First-principles data

| Formula | System | Functional | Remark | ΔE‡_elec(gas) contribution to ΔG‡ (25 °C) [kJ mol⁻¹] | Solvation contribution to the Gibbs free energy of activation (implicit solvent, 25 °C) [kJ mol⁻¹] | Zero-point energy contribution to the Gibbs free energy of activation at 25 °C [kJ mol⁻¹] | Finite-temperature enthalpy correction to the Gibbs free energy barrier (without ZPVE) at 25 °C [kJ mol⁻¹] | Activation entropy term −TΔS‡ at 25 °C [kJ mol⁻¹] |
|---|---|---|---|---|---|---|---|---|
| H2SO4-mediated Ga–O bond scission in the Ga2O3 model cluster Ga(OH)2(H2O)-OGa(OH)2(H2O) in water | 3 additional explicit water molecules, 1 M preassociated etchant, incoming ligand binds to the metal first | ωB97M-V/SMD//B3LYP-D4 | this method missed its lab check; the metal has fewer neighbors than in many solids, so may react far more easily than its film; the metal may hold too few waters; ωB97M-V's barriers on metals are below measured ones; forms with a further bridge, which can be much lower, were left out | 68.4 | -16.3 | 2.0 | -2.6 | 5.1 |
| oxidation of the Ga–As bond in the GaAs cluster model Ga(OH)2(H2O)-AsH2 by H2O2 in aqueous solution | without extra explicit H₂O, c(etchant) = 1 mol/L, stepwise oxidation route | ωB97M-V/SMD//B3LYP-D4 | this method missed its lab check; B3LYP-D4 and ωB97M-V disagree, so the saddle may be misplaced; probably too high, as this functional overestimates saddles with a long O-O bond; the metal has fewer neighbors than in many solids, so may react far more easily than its film; the metal may hold too few waters; ωB97M-V's barriers on metals are below measured ones | 24.6 | 51.2 | 3.6 | -3.6 | 49.9 |
| H3PO4-mediated Si–N bond scission in the SiCN model cluster Si(NH2)3-NHSi(CH3)3 in water | 3 extra explicit H2O, [etchant] = 1 M, associative pathway | ωB97M-V/SMD//B3LYP-D4 | this method missed its lab check; probably overstates the barrier, as another protonated group would leave first; ωB97M-V's Si-N barriers are far below those from measured etch rates | -38.7 | 107.4 | -18.6 | 3.4 | -9.0 |
| aqueous Si–N cleavage of the Si(NHSiH3)2(NH2)-NH2 cluster model of SiN_x with water as the reactant and H3PO4 as the promoter | 3 extra explicit H2O, [etchant] = 1 M, associative pathway | ωB97M-V/SMD//B3LYP-D4 | this method missed its lab check; ωB97M-V's Si-N barriers are far below those from measured etch rates | 182.9 | -97.7 | -7.8 | 0.9 | -6.2 |
| aqueous cleavage of the Si-N bond of Si(OSi(OH)3)(OH)2-NHSiH3 (a cluster model of nitride with silica on it) by HF with H3O⁺ | 3 additional explicit water molecules, 1 M preassociated etchant, associative pathway | ωB97M-V/SMD//B3LYP-D4 | this method missed its lab check; ωB97M-V's Si-N barriers are far below those from measured etch rates | -155.8 | 87.9 | 29.6 | -6.7 | 71.6 |
| oxidation of the Si-Ge bond in the SiGe cluster model Si(GeH3)2F-GeH3 by aqueous peracetic acid | 3 extra explicit H2O, [etchant] = 1 M, multistep oxidation pathway | ωB97M-V/SMD//B3LYP-D4 | this method missed its lab check; ωB97M-V's barriers for Ge and SiGe are far above those from measured etch rates | 67.5 | -43.5 | -0.9 | -0.9 | 58.4 |
| H3PO4-mediated Si–N bond cleavage in the Si(NH2)3-NHSiF3 cluster model of SiN_x in water | 3 extra explicit H2O, [etchant] = 1 M, associative pathway | ωB97M-V/SMD//B3LYP-D4 | this method missed its lab check; probably overstates the barrier, as another protonated group would leave first; ωB97M-V's Si-N barriers are far below those from measured etch rates | 73.3 | 67.0 | -16.9 | -4.2 | 9.2 |
| the aqueous cleavage of the Al-N bond of Al(OH)2(H2O)-NHAl(OH)2(H2O) (a cluster model of AlN) by HO2⁻ (keeping its O-O bond) | 3 further explicit waters, etchant at 1 mol/L, a path on which the metal first binds the new group | ωB97M-V/SMD//B3LYP-D4 | this method missed its lab check; the metal has fewer neighbors than in many solids, so may react far more easily than its film; the metal may hold too few waters; ωB97M-V's barriers on metals are below measured ones; forms with a further bridge, which can be much lower, were left out | 59.3 | 9.2 | -6.4 | -1.8 | 5.0 |
| aqueous cleavage of the Si-O bond of Si(CH3)3-OSi(OH)3 (a cluster model of a silylated oxide or low-k film) by NH3 | with 3 extra water molecules treated explicitly, 1 mol L⁻¹ etchant, direct pathway involving no adduct | ωB97M-V/SMD//B3LYP-D4 | this method missed its lab check | 146.9 | -109.4 | 14.3 | -3.3 | 60.5 |
| aqueous cleavage of the Y-O bond of Y(OH)2(H2O)-OSi(OH)3 (a cluster model of a silicate of Y) by acid hydrolysis with H3O⁺ | explicit solvation by 3 extra waters, 1 molar etchant, hydrolytic mechanism | ωB97M-V/SMD//B3LYP-D4 | this method missed its lab check; the metal has fewer neighbors than in many solids, so may react far more easily than its film; the metal may hold too few waters; ωB97M-V's barriers on metals are below measured ones; forms with a further bridge, which can be much lower, were left out | 62.5 | -24.0 | -4.3 | -3.5 | 8.3 |
| wet-etch step in which aqueous OH⁻ breaks the Ge-H bond of SiGe (modeled as the cluster Ge(SiH3)F2-H) | 3 extra explicit H2O, [etchant] = 1 M, associative pathway | ωB97M-V/SMD//B3LYP-D4 | this method missed its lab check; rough, as its top isn't a saddle; ωB97M-V's barriers for Ge and SiGe are far above those from measured etch rates | 161.8 | -16.6 | -14.7 | -2.6 | 2.7 |
| Si–O bond cleavage in Si(OH)3-OHf(OH)3 (hafnium silicate cluster model) by HF in aqueous solution | 3 extra explicit H2O, [etchant] = 1 M, associative pathway | ωB97M-V/SMD//B3LYP-D4 | this method missed its lab check; the metal has fewer neighbors than in many solids, so may react far more easily than its film; the metal may hold too few waters; forms with a further bridge, which can be much lower, were left out | -9.0 | 69.0 | -4.9 | -7.1 | 15.6 |
| aqueous cleavage of the Hf-N bond of Hf(NH2)3-NHHf(NH2)3 (a cluster model of a nitrogen-rich nitride of Hf) by HF with H3O⁺ | 3 additional explicit water molecules, 1 M preassociated etchant, incoming ligand binds to the metal first | ωB97M-V/SMD//B3LYP-D4 | this method missed its lab check; the metal has fewer neighbors than in many solids, so may react far more easily than its film; the metal may hold too few waters; ωB97M-V's barriers on metals are below measured ones; forms with a further bridge, which can be much lower, were left out | 95.9 | -37.3 | -8.9 | 1.6 | -7.2 |
| H3PO4-assisted hydrolysis of the Si–N bond in the SiCN cluster model Si(NH2)3-N(CH3)2 in aqueous solution | 3 extra explicit H2O, [etchant] = 1 M, associative pathway | ωB97M-V/SMD//B3LYP-D4 | this method missed its lab check; probably overstates the barrier, as another protonated group would leave first; ωB97M-V's Si-N barriers are far below those from measured etch rates | -89.5 | 184.7 | -13.5 | 2.1 | -4.4 |
| the aqueous cleavage of the Ga-P bond of Ga(OH)2(H2O)-PH2 (a cluster model of GaP) by H3PO4 | 3 further explicit waters, etchant at 1 mol/L, a path on which the metal first binds the new group | ωB97M-V/SMD//B3LYP-D4 | this method missed its lab check; the metal has fewer neighbors than in many solids, so may react far more easily than its film; the metal may hold too few waters; ωB97M-V's barriers on metals are below measured ones | 141.9 | -57.9 | -11.8 | -2.5 | 5.3 |
| the aqueous cleavage of the Si-H bond of SiH(GeH3)2-H (a cluster model of SiGe) by F⁻ | 3 further explicit waters, etchant at 1 mol/L, associative path | ωB97M-V/SMD//B3LYP-D4 | this method missed its lab check | 6.1 | 61.4 | -1.0 | -1.6 | 57.5 |